Simulation summary

| crystal | space group | system | method | remark | result |
|---|---|---|---|---|---|
| O interstitial in low-density amorphous InGaZnO4 (5.53 g/cm³) | - | where the defect of charge 0 is a peroxide species, first O coordinated to Ga at 1.87 Å and Zn at 1.95 Å, second to Zn at 1.96 and 2.19 Å | DD-PBE0 | a learned potential made the glass; not checked against measurements, and a related check on crystals missed; one site in one model; includes a lasting rearrangement of the glass | transition level below conduction band (0/-2) 2.03 eV; transition level above valence band (0/-2) 1.69 eV |
| molybdenite (MoS2) | P6_3/mmc, hexagonal | substitutional Al impurity at the Mo site | HSE06 | a lower state may be missing; not checked against measurements | transition level below conduction band (-1/-2) 0.47 eV |
| interstitial hydrogen in amorphous indium tungsten zinc oxide (In:W:Zn = 3:1:2) | - | N = 155 atoms, sample 3 | r²SCAN | a learned potential made the glass; not checked against measurements; the RPA puts such levels lower in energy | transition level below conduction band (+1/-1, between each charge's most stable site, counting only the hydride at -1) -0.65 eV; transition level below conduction band (+1/-1, between each charge's most stable site) -0.31 eV |
| fluorine incorporated in place of oxygen in an amorphous Ga-Zn-O network (Ga-to-Zn ratio of 1 to 2) | - | O site originally coordinated by two Ga at 1.89 and 1.95 Å and two Zn at 2.09 and 2.15 Å | r²SCAN | a learned potential made the glass; not checked against measurements; one site in one model; may include the glass's own relaxation | transition level below conduction band (+1/-1) -0.41 eV |
| chlorine incorporated in place of oxygen in an amorphous Ga-Zn-O network (Ga-to-Zn ratio of 1 to 1) | - | O site, originally CN = 3 with r(O–Ga) = 1.85, 1.89 Å and r(O–Zn) = 1.97 Å | HSE06 (relaxed in HSE06) | a learned potential made the glass; not checked against measurements; one site in one model; one of its charges may have a lower form; includes a lasting rearrangement of the glass | transition level below conduction band (+1/-1) -0.27 eV |
| an O vacancy holding one H in amorphous In-Y oxide (In:Y = 5:1) | - | mean over sites | HSE06 (relaxed in HSE06) | a learned potential made the glass; not checked against measurements; the RPA puts such levels lower in energy; some of its traps are shallow in r2SCAN, and may ionise in a larger cell | transition level below conduction band (+1/-1) -0.67 eV; transition level below conduction band (+1/-1, after any downhill hop at each charge) -0.74 eV |
| interstitial oxygen in amorphous indium gallium zinc oxide (In:Ga:Zn = 1:4:1) | - | where, in charge state 0, a peroxide bond joins an O lying 1.94 Å from Ga and 2.22 Å from In to an O lying 1.93 and 2.27 Å from two Ga atoms | DD-PBE0 | a learned potential made the glass; not checked against measurements, and a related check on crystals missed; one site in one model | transition level below conduction band (0/-2) 2.19 eV; transition level above valence band (0/-2) 2.04 eV |
| interstitial hydrogen in amorphous indium tin zinc oxide (In:Sn:Zn = 1:1:1) | - | N = 150 atoms, sample 6 | HISS | a learned potential made the glass; not checked against measurements | transition level below conduction band (+1/-1, between each charge's most stable site, counting only the hydride at -1) -1.07 eV; transition level below conduction band (+1/-1, between each charge's most stable site) -0.73 eV |
| interstitial oxygen in amorphous indium gallium zinc oxide (In:Ga:Zn = 4:1:1) | - | at a site where it rests at charge 0 as a peroxide ion, with O bonded to Ga at 2.00 Å, In at 2.26 Å, Zn at 2.30 Å, and O bonded to Zn at 1.99 Å, Ga at 2.03 Å, In at 2.28 Å | HISS | a learned potential made the glass; not checked against measurements, and a related check on crystals missed; a single hole may be bound too weakly; one site in one model; includes a lasting rearrangement of the glass | transition level below conduction band (0/-1) 1.67 eV; transition level below conduction band (-1/-2) 1.47 eV; transition level above valence band (0/-1) 1.58 eV; transition level above valence band (-1/-2) 1.79 eV |
| oxygen interstitial (O_i) in amorphous In-Zn oxide with In:Zn = 5:1 | - | site hosting a peroxide anion at net defect charge 0, cation–O distances 1.95 Å (Zn) and 2.36 Å (In) for one atom, 2.12 Å (Zn) and 2.15 Å (In) for the other | HSE06 (relaxed in HSE06) | a learned potential made the glass; not checked against measurements, and a related check on crystals missed; one site in one model; includes a lasting rearrangement of the glass | transition level below conduction band (0/-1) -0.08 eV; transition level below conduction band (-1/-2) 0.98 eV; transition level above valence band (-1/-2) 1.00 eV |
| oxygen vacancy (V_O) in amorphous indium silicon zinc oxide with In:Si:Zn = 3:1:2 | - | averaged over sites | r²SCAN | a learned potential made the glass; not checked against measurements; the RPA puts such levels lower in energy; leaves out sites that trap nothing, so probably too deep for the whole film; some of its traps are shallow in r2SCAN, and may ionise in a larger cell | transition level below conduction band (+2/0) -0.42 eV; transition level below conduction band (+2/0, after any downhill hop at each charge) -0.45 eV; transition level below conduction band (+2/0, with both charges kept at one site) -0.20 eV |
| O on N's site beside O on N's site in free-standing monolayer h-BN | - | - | rev-vdW-DF2 | the conduction band edge is a weakly bound state; such values missed their lab check | transition level below conduction band (+2/+1) 4.16 eV; transition level below conduction band (+1/0) 2.82 eV; transition level below conduction band (0/-1) -0.20 eV |
| O-site F dopant in amorphous InGaZnO (In/Ga/Zn = 2/1/1) | - | O site, originally CN = 3 with r(O–Ga) = 1.86, 1.90 Å and r(O–In) = 2.05 Å | HISS | a learned potential made the glass; not checked against measurements; one site in one model; one of its charges may have a lower form; includes a lasting rearrangement of the glass | transition level below conduction band (+1/-1) 0.03 eV |
| interstitial O in amorphous Ga-Zn oxide (Ga:Zn = 5:1) | - | at a site where it rests at charge 0 as a peroxide ion, with O bonded to Ga at 1.98 Å, Zn at 2.02 Å, and O bonded to Ga at 1.89 Å, Zn at 2.06 Å | r²SCAN | a learned potential made the glass; not checked against measurements, and a related check on crystals missed; a single hole may be bound too weakly; one site in one model; includes a lasting rearrangement of the glass | transition level below conduction band (0/-1) 1.15 eV; transition level above valence band (0/-1) 1.08 eV |
| interstitial H in amorphous Sn-Zn oxide (Sn:Zn = 1:1) | - | 155-atom sample no. 3 | DD-PBE0 | a learned potential made the glass; not checked against measurements | transition level below conduction band (+1/-1, between each charge's most stable site, counting only the hydride at -1) -0.76 eV; transition level below conduction band (+1/-1, between each charge's most stable site) 0.04 eV |
| vacant O site in amorphous In–Si oxide (In:Si = 14:1) | - | averaged over 4 O sites, each coordinated by 3 In | HSE06 | a learned potential made the glass; not checked against measurements; the RPA puts such levels lower in energy; leaves out sites that trap nothing; some of its traps are shallow in r2SCAN, and may ionise in a larger cell | transition level below conduction band (+2/0, after any downhill hop at each charge) -0.77 eV; transition level below conduction band (+2/0, with both charges kept at one site) -0.21 eV |
| (O2)_i in a-InGaO (In:Ga = 1:5) | - | void-adjacent site where it sits as triplet O2 in charge state 0, neither O bonded to a metal | HSE06 (relaxed in HSE06) | a learned potential made the glass; not checked against measurements, and a related check on crystals missed; one site in one model | transition level below conduction band (0/-1) 0.52 eV; transition level below conduction band (-1/-2) 0.97 eV |
| hydrogen interstitial (H_i) in amorphous In-Si oxide with In:Si = 5:1 | - | N = 155 atoms, sample 6 | HSE06 | a learned potential made the glass; not checked against measurements; the RPA puts such levels lower in energy | transition level below conduction band (+1/-1, between each charge's most stable site, counting only the hydride at -1) -1.12 eV; transition level below conduction band (+1/-1, between each charge's most stable site) -0.55 eV |
| m-O2Zr | - | substitutional Ce impurity at the Zr site | DD-RSH-CAM | less sure for a partly filled d or f shell; a charge may not be stable; not checked against measurements | transition level below conduction band (-1/-2) 0.12 eV |
| interstitial H in amorphous In-Sn-Zn oxide (In:Sn:Zn = 4:1:1) | - | 150-atom sample no. 2 | r²SCAN | a learned potential made the glass; not checked against measurements; the RPA puts such levels lower in energy; the trap may ionise in a larger cell | transition level below conduction band (+1/-1, between each charge's most stable site) -1.20 eV |
| rhombohedral AlF3 | - | substitutional W impurity at the Al site | DD-RSH-CAM | spin-orbit coupling matters here, and is left out; less sure for a partly filled d or f shell; a charge may not be stable; an unsure finite-size correction; the host's gap may be too wide | transition level below conduction band (-4/-5) 0.07 eV |
| fluorine incorporated in place of oxygen in an amorphous In-Zn-O network (In-to-Zn ratio of 1 to 5) | - | at an O site with original Zn–O bond lengths of 1.96, 1.99, 2.01 and 2.09 Å | HSE06 (relaxed in HSE06) | a learned potential made the glass; not checked against measurements; one site in one model; one of its charges may have a lower form; includes a lasting rearrangement of the glass | transition level below conduction band (+1/-1) -1.33 eV |